DFT results

## tetragonal intermetallic CuAu5Zn4 (P4/mmm)
r2SCAN results
permittivity at 633 nm (ε1): -14
permittivity at 633 nm (ε2): 6.6

## cubic intermetallic MgZrNiIr (F-43m)
r2SCAN results
permittivity at 633 nm (ε1): 1.3
permittivity at 633 nm (ε2): 9.7

## tetragonal intermetallic HfMnPt6 (P4/mmm)
r2SCAN results
permittivity at 633 nm (ε1): 11
permittivity at 633 nm (ε2): 31

## Ag2Au3Ge (P21/m)
r2SCAN results
permittivity at 633 nm (ε1): -11
permittivity at 633 nm (ε2): 28

## monoclinic intermetallic Nb2W3Mo2 (C2/m)
r2SCAN results
permittivity at 633 nm (ε1): -2.2
permittivity at 633 nm (ε2): 25

## LaZn3Al (Cmme)
r2SCAN results
permittivity at 633 nm (ε1): 0.07
permittivity at 633 nm (ε2): 21

## CaPt2AlSn (P4/nmm)
r2SCAN results
permittivity at 633 nm (ε1): -11
permittivity at 633 nm (ε2): 11

## cubic intermetallic NbNi4Pd (F-43m)
r2SCAN results
permittivity at 633 nm (ε1): -7.2
permittivity at 633 nm (ε2): 29

## Ni6GeSi (P4/mmm)
r2SCAN results
permittivity at 633 nm (ε1): -15
permittivity at 633 nm (ε2): 31

## rhombohedral intermetallic La3ScIr8 (R3m)
r2SCAN results
permittivity at 633 nm (ε1): -14
permittivity at 633 nm (ε2): 34

## monoclinic intermetallic ScPt2Zn2 (P2_1/m)
r2SCAN results
permittivity at 633 nm (ε1): -0.82
permittivity at 633 nm (ε2): 16

## CaYIn6 (P4/mmm)
r2SCAN results
permittivity at 633 nm (ε1): -25
permittivity at 633 nm (ε2): 23